First-principles data

- low-density amorphous InGaZnO4 (4.75 g/cm³), In atom (bonded to 4 O; 3.81 Å from the defect) at interstitial H (charge +1; as a hydroxyl; nearest metals Ga at 2.4 Å, In at 2.7 Å, Zn at 2.9 Å, In at 2.9 Å and Zn at 3.2 Å): r²SCAN (remark: such values missed their lab check, which had only other elements; a learned potential made the glass) ¹¹⁵In quadrupolar coupling constant C_Q -335 MHz, asymmetry parameter of the nuclear quadrupole interaction 0.60